| crystal | space group | case | functional | avg. NN distance r_NN [Å] | film thickness t from the outermost nuclear positions [Å] | shortest interatomic distance d_min [Å] |
|---|---|---|---|---|---|---|
| C40 niobium disilicide | - | (11-20) surface plane, 8.7-Å-thick slab | r2SCAN | 2.545 | 7.141 | 2.500 |
| MnAlSi | Pnma | (010) surface, 9.1 Å film | PBEsol | 2.450 | 7.810 | 2.429 |